Calculated properties

aluminum nitride (AlN), Ga–Zn defect pair (Ga_Al–Zn_Al), charge 0, spin 1/2, about Cs symmetry, nucleus: N with 4 Al at 1.89 to 1.90 Å, 2.92 Å from the atom with the most spin, mean of 2 alike by DD-PBE0 on HSE06 geometries => isotropic ¹⁴N hyperfine coupling a 2.49 MHz, axial ¹⁴N hyperfine coupling b (A∥ = a + 2b) 2.48 MHz, quadrupole coupling eQVzz/h of ¹⁴N 0.27 MHz, net spin on the atom (in its Voronoi cell) 0.043 electrons